When gaseous CH2C(NH2)NH2 is calculated with PBE0-D3(BJ), the distance between bonded C and H atoms is 1.08 Å, the C-C distance is 1.34 Å, the distance between bonded C and N atoms is 1.39 Å and the distance between bonded N and H atoms is 1.01 Å.

We ran r2SCAN meta-GGA on an O atom (bonded to 1 In and 2 Ga; 2.89 Å from the defect) at an O vacancy holding one H (charge +1; as H on metal; the missing O was bonded to 3 In and 1 Ga; nearest metals Ga at 1.8 Å, In at 2.3 Å, In at 2.4 Å, Ga at 3.2 Å and In at 3.3 Å) in amorphous In-Ga oxide (In:Ga = 1:1) (remark: such values missed their lab check; a learned potential made the glass) and found that its C_Q(¹⁷O) is 3.67 MHz and its electric field gradient asymmetry parameter is 0.56.

We ran LC-ωPBE-D3(BJ)/SMD//B3LYP-D4 with no outer waters on the aqueous conversion of [Zn(C6H5O7)(OH)(H2O)]²⁻ (distorted trigonal bipyramidal, singlet, ligand bound by 1 alcohol OH and 2 carboxyl O, protonated at coordinated alcohol O) to [Zn(C6H5O7)(OH)]²⁻ (tetrahedral, singlet, ligand bound by 1 alcohol OH and 2 carboxyl O, protonated at coordinated alcohol O) (balanced by liquid water; ligand, in any protonation state: citrate) (remark: not checked against measurements) and found that its standard-state Gibbs free energy change (25 °C) is -7.7 kJ/mol.

When N on O's site in amorphous In-Ga-Zn oxide (In:Ga:Zn = 2:2:1) (at an O site originally bonded to Ga at 1.83 Å, Ga at 1.99 Å, In at 2.14 Å, Fermi level at the conduction band minimum, against ½N2 and ½O2) is calculated with DD-PBE0 (remark: a learned potential made the glass; not checked against measurements, and a related check on crystals missed; a single hole may be bound too weakly; one site in one model), the E_form, charge state 0 is 4.51 eV.

When tetraisopropoxohafnium adsorbed on amorphous SiO2 with 4.1 OH per nm² (1.45 nm² cell) is calculated with r2SCAN+rVV10 (remark: one patch of a glass that a learned potential made; the slab has a lower form), the closest approach of the molecule's Hf to any surface O atom is 2.40 Å, the closest approach of the molecule's O to any surface H atom is 1.46 Å, the largest Hf-O bond stretch on adsorption is 5 % and the net Bader charge of the adsorbed molecule is 0.12 e.

We ran optB88-vdW//rev-vdW-DF2 on Mo(CO)2* → Mo(CO)* + CO* on Mo(321) precovered with 10.8 N atoms/nm² (slab cell with a surface area of 1.11 nm²) (remark: the same calculation in rev-vdW-DF2 missed its lab check on clean surfaces' barriers; the surface itself rearranges; the layer rearranges into a lower form than its reference; the layer has a lower arrangement that the search missed; the layer rearranges into a higher form than its reference, and a lower one may exist; the search may have missed a lower arrangement of the layer; only an estimate, as no saddle converged) and found that its transition-state energy relative to the separately adsorbed products is 1.25 eV.

When Hf at the Al position (Hf_{Al}) in magnesium aluminum oxide spinel (Fd-3m) is calculated with DD-RSH-CAM (remark: a lower state may be missing; a further charge may be stable; this method missed its lab check), the most positive stable charge is 1 e.

We ran HSE06-D3(BJ)//r2SCAN+rVV10 on bis(ethylbenzene)molybdenum adsorbed on hydroxylated (-111) surface of monoclinic ZrO2, with 4.5 bridging OH groups per nm² (in-plane cell area 1.33 nm²) (remark: not checked against measurements) and found that its energy of molecular adsorption, with negative values meaning bound is -1.43 eV.

When an O atom (bonded to 2 Si at 1.61 to 1.65 Å with an angle of 138°; 3.4 Å from the defect's centre; 0.8 Å into the amorphous SiO2 from the Si/SiO2 interface at the channel's lower face) at a Si dangling bond (backed by three Si) (charge 0; spin moment 1 μB; 0.7 Å into the Si from the Si/SiO2 interface at the channel's lower face) in a stack of Al2O3/SiO2 bilayer on (001) silicon is calculated with PBEsol ΔSCF on HSE06 geometries (remark: atoms' shifts narrowly missed their lab check; one small model of the interface), the initial-state component of the O 1s CLS vs. the same atom in the defect-free cell is 0.00 eV and the final-state component of the O 1s CLS vs. the same atom in the defect-free cell is -0.04 eV.

When an O atom (bonded to 1 In and 3 Zn at 1.94 to 2.13 Å) in amorphous In-Ga-Zn-O (In:Ga:Zn = 1:3:6) (melt-quench model no. 1, without defects) is calculated with LAK on r2SCAN geometries (remark: such values missed their lab check; a learned potential made the glass), the C_Q(¹⁷O) is -1.77 MHz.

We ran r2SCAN-D4//ωB97X-D3(BJ) on the gas-phase dissociative electron attachment e⁻ + WCl5(OEt) → WCl4(OEt) + Cl⁻ (remark: not checked against measurements) and found that its thermochemical onset at 0 K is -0.91 eV.

When the gas-phase ion-pair formation e⁻ + Ru(acac)(CO) → Ru(CO)⁺ + acac⁻ + e⁻ (acac: acetylacetonato) is calculated with PBE0-D3(BJ)//ωB97X-D3(BJ) (remark: not checked against measurements), the thermochemical onset at 0 K is 8.66 eV.

When the sixth transition state in the aqueous cleavage of the Si-N bond of Si(NH2)2F-NHSiH3 (a cluster model of silicon nitride) by HF2⁻ (4 further explicit waters, etchant at 1 mol/L, associative path; at this point: Si-N breaks) is calculated with ωB97M-V/SMD//B3LYP-D4, the Wiberg bond index (WBI) for the Si-N bond to the departing group is 0.13, the partial charge on the central Si from IAO population analysis is 1.88 e and the q_IAO(leaving N) is -0.99 e.

We ran DD-RSH-CAM on Ag on Al's site in CuAu-ordered GaAlAs2 (P-4m2) (an ordered alloy) (remark: this charge state isn't settled) and found that its nearest-neighbour Ag–As distance, charge state +1 is 2.57 Å, its off-center displacement of Ag (charge state +1) is 0.03 Å, its nearest-neighbour Ag–As distance, charge state 0 is 2.52 Å, its off-center displacement of Ag (charge state 0) is 0.06 Å, its nearest-neighbour Ag–As distance, charge state -1 is 2.53 Å and its off-center displacement of Ag (charge state -1) is 0.01 Å.

We ran r2SCAN+rVV10 on charge-compensated Y-doped tetragonal HfO2 (P42/nmc) with Y on 12.5% of cation sites and vacancies on 3.12% of O sites (epitaxial constraint: polar phase (001), biaxial strain 0%, orientation of lowest energy for this phase, 1 SQS, Hf28Y4O62) (remark: not checked against measurements; the tetragonal cell is distorted, and is tetragonal only on average) and found that its ⟨ε_∞⟩ is 4.58.

When the gas-phase ion-pair formation e⁻ + AlH2(vinyl) → AlH2⁺ + C2H3⁻ + e⁻ is calculated with CCSD(T)//ωB97X-D3(BJ) (remark: not checked against measurements), the thermochemical onset at 0 K is 10.33 eV.

We ran r2SCAN meta-GGA on the C–C complex (C_{N}–C_{Si}) in beta-silicon nitride (net charge +1, on the nitrogen lattice site with 3 N–Si bonds of 1.73 Å) (remark: such values missed their lab check) and found that its initial-state N 1s core-level binding energy shift relative to the pristine crystal for an atom 1.9 Å from the defect center is 1.13 eV, its initial-state N 1s core-level binding energy shift relative to the pristine crystal for an atom 2.0 Å from the defect center is 1.06 eV, its initial-state N 1s core-level binding energy shift relative to the pristine crystal for an atom 2.1 Å from the defect center is 1.32 eV, its initial-state N 1s core-level binding energy shift relative to the pristine crystal for an atom 2.2 Å from the defect center is 3.12 eV, its initial-state N 1s core-level binding energy shift relative to the pristine crystal for an atom 3.0 Å from the defect center is 0.25 eV and its initial-state N 1s core-level binding energy shift relative to the pristine crystal for an atom 3.2 Å from the defect center is 0.35 eV.

We ran RPBE//rev-vdW-DF2 on the cyclo[CCCH2CH2CHCHCH2CH] surface species on rhodium (211) (remark: the same calculation in rev-vdW-DF2 missed its lab check) and found that its formation energy referenced to gas-phase CH4 and H2 is 9.36 eV.

We ran PBEsol + Boltzmann transport with a constant mean free path on Nb5Ge3 (P63/mcm) (r2SCAN structure) (remark: the same calculation in r2SCAN missed its lab check; the mean Hall coefficient's sign depends on the scattering that is assumed) and found that its ordinary low-field Hall coefficient R_H for B ∥ a at 295 K (negative for electrons) is 9.52 ×10⁻¹⁰ m³/C, its 295 K low-field ordinary Hall coefficient (B along c, electrons negative, holes positive) is -5.57 ×10⁻¹⁰ m³/C and its ordinary Hall coefficient R_0 in the weak-field limit at 295 K, averaged over directions (negative for electron-like carriers) is 4.49 ×10⁻¹⁰ m³/C.

We ran r2SCAN with a full core hole on an O atom (of a hydroxyl; neighbours In at 2.11 Å (which has 6 O), In at 2.14 Å (6 O); H at 0.980 Å; 0.98 Å from the defect) at interstitial H (charge +1; as a hydroxyl; nearest metals In at 2.6 Å, Zn at 2.6 Å, In at 2.6 Å, Ga at 2.7 Å and Zn at 2.9 Å) in a-InGaZnO4 obtained at a quenching rate of 3 K ps⁻¹ (1 eV line broadening, absolute energy scale set by the measured peak of ZnO) (remark: such values missed their lab check; a learned potential made the glass; includes a lasting rearrangement of the glass) and found that its O K-edge XANES onset energy at σ = 0.25 Mb is 533.14 eV, its absorption-weighted mean photon energy ⟨E⟩ at the O K edge from 528 to 548 eV is 539.18 eV, its O K-edge XAS peak position (1st of 3 peaks) is 535.8 eV, its energy position of oxygen K-edge XANES peak 2 of 3 is 538.5 eV and its O K-edge absorption peak energy (3rd of 3 peaks) is 546.3 eV.

When a Si vacancy near the interface of pseudomorphic Si0.75Ge0.25 on Si(001) (3.4 Å into the Si0.75Ge0.25 from interface 1, at a site bonded to 4 Si) is calculated with HSE06 hybrid DFT (remark: one site in one model; one charge is only metastable; this method missed its lab check), the thermodynamic charge transition level ε(+2/+1) referenced to the Si0.75Ge0.25 valence band maximum is -0.25 eV, the (+2/+1) charge transition level below the CBM of Si0.75Ge0.25 is 1.16 eV, the ε(+2/+1) − E_VBM, Si is 0.01 eV and the depth of the (+2/+1) transition level below the Si conduction band edge is 1.11 eV.

When the reaction C2H5S* → C2H4 + SH* at a full inhibitor layer of ethanethiol (bound by EtSH → C2H5S* + ½ H2; 6.3 per nm²) on bare Ru(0001) (1.57 nm² cell) is calculated with optB88-vdW//r2SCAN+rVV10 (remark: r2SCAN+rVV10 missed its lab check on layers' densities and losses), the reaction energy ΔE, products in the adsorbed state is 1.01 eV, the overall reaction energy to the desorbed, non-interacting products is 1.34 eV and the product desorption energy is 0.33 eV.

We ran ωB97M(2) with measured sublimation enthalpies and rev-vdW-DF2's formation energy of the solid on the reaction 2 Ru(chd)(CO)3(g) + 9 SiH2Cl2(g) → Ru2Si3(s) + 2 C6H6(g) + 6 SiHCl3(g) + 6 CO(g) + 8 H2(g) (chd: 1,3-cyclohexadiene) (remark: the same calculation in ωB97M-V missed its lab check) and found that its Δ_rH(298 K) is 0.20 eV.

We ran rev-vdW-DF2 on CH3C(CH)OH_ads → CH3C(CH)O_ads + H_ads on silicon-terminated CoSi2(111) (remark: not checked against measurements) and found that its Δ_rE for separately adsorbed species is -0.81 eV.

When CCHCHCCHO adsorbed on the Ir (111) facet is calculated with rev-vdW-DF2, the net atoms-in-molecules (AIM) charge of the adsorbate is -0.79 e, the ΔΦ (after minus before adsorption) at one adsorbate per 1.03 nm² is -0.89 eV and the upper end of the adsorbate's harmonic vibrational spectrum is 3058 cm⁻¹.

When a Ga atom (neighbours O at 1.81, 1.84 and 1.91 Å; nearest metal Ga at 3.04 Å; 1.77 Å from the defect) with the most spin in its sphere at an O vacancy (charge +1; the missing O was bonded to 1 In and 2 Ga; nearest metals Ga at 1.8 Å, Ga at 2.0 Å, In at 2.3 Å, Ga at 3.4 Å and Zn at 3.6 Å) in amorphous In-Ga-Zn-O (In:Ga:Zn = 2:3:1) is calculated with r2SCAN meta-GGA (remark: not checked against measurements; a learned potential made the glass; this method's Ga and In couplings were 30 to 70% too small in two measured radicals; the isotropic part lacks core polarization; this form is never the stable one in HSE06), the Fermi contact term of the ⁶⁹Ga nucleus is 1926 MHz, the smallest-magnitude principal value of the ⁶⁹Ga hyperfine tensor is 1861 MHz, the ⁶⁹Ga hyperfine coupling A_yy (intermediate-magnitude principal value) is 1864 MHz and the ⁶⁹Ga HFC tensor principal value of greatest magnitude is 2052 MHz.

We ran transition-state theory with Eckart tunneling on r2SCAN-D4//ωB97X-D3(BJ) on the formation of InF2 and HF from InF3 and a free H atom via gas-phase abstraction (remark: overstated, as the saddle lies below the reactants) and found that its log₁₀ of the rate coefficient in cm³ molecule⁻¹ s⁻¹ at 100 °C in the high-pressure limit is -8.7, its log₁₀ of the rate coefficient in cm³ molecule⁻¹ s⁻¹ at 200 °C in the high-pressure limit is -8.7, its log₁₀ of the rate coefficient in cm³ molecule⁻¹ s⁻¹ at 300 °C in the high-pressure limit is -8.8 and its log₁₀ of the rate coefficient in cm³ molecule⁻¹ s⁻¹ at 400 °C in the high-pressure limit is -8.9.

When D019 Al3Y(0001) with one adsorbed F atom per cell (137 Å² surface supercell) is calculated with PBEsol + Boltzmann transport (remark: the same calculation in r2SCAN missed its lab check on pure metals; includes a change of the whole surface's reconstruction), the 1 − p, with p the Fuchs specularity parameter (0 for specular reflection) is 0.681, the thickness-normalized surface resistivity contribution, Δρ·t per surface, thick film is 41.49 μΩ cm nm, the non-specular (diffuse) scattering cross section per defect is 48.0 Å² and the Δ(ρt) relative to the clean surface, per defect per nm² is 29.25 μΩ cm nm.

When the ligand transfer F* + HCl → Cl* + HF, which hands Cl to a top Ga atom (originally bonded to 3 F and 2 O) on fluorinated β-Ga2O3(010), with 11.6 F per nm² (1.37 nm² cell) is calculated with HSE06-D3(BJ)//r2SCAN+rVV10 (remark: r2SCAN+rVV10 missed its lab check on barriers; a higher saddle may lie on the way; the saddle covers only a later part of the step; the saddle covers only part of the step; the saddle may be that of another motion; the surface is metastable, as it has a lower form), the reverse reaction barrier with the products still adsorbed is 0.77 eV.

When the reaction Ge-H* + SiH3Cl → Ge-SiH2Cl* + H2 on H/Ge(100)-(2×1) at one H per dimer atom (in-plane cell area 1.28 nm²) is calculated with r2SCAN+rVV10, the interatomic distance across the newly formed Si–Ge bond in the relaxed product is 2.38 Å.

We ran DD-PBE0 on HSE06 geometries on an O interstitial (O_{i}) in ferroelectric orthorhombic hafnia (charge -1, spin 1/2, about C1 symmetry, nucleus: O with 1 O at 2.00 Å and 3 Hf at 2.06 to 2.32 Å, part of the defect, 2.0 Å from the atom with the most spin) (remark: this charge is never the stable one; the electron may be partly the host's own) and found that its isotropic part of the ¹⁷O hyperfine tensor is -82.4 MHz, its anisotropic part b of the ¹⁷O hyperfine interaction (A∥ = a_iso + 2b) is -60.9 MHz, its ¹⁷O NQCC is -6.31 MHz and its spin density integrated over the atom's Voronoi cell is 0.370 electrons.

When gaseous In(vinyl)⁺ (doublet, cation of: vinylindium) is calculated with ωB97X-D3(BJ), the Hirshfeld charge on In is 0.82 e, the total Hirshfeld charge on the vinyl (C2H3) moiety is 0.18 e, the In Hirshfeld spin population is 0.45 and the Hirshfeld ρ_spin(vinyl) is 0.56.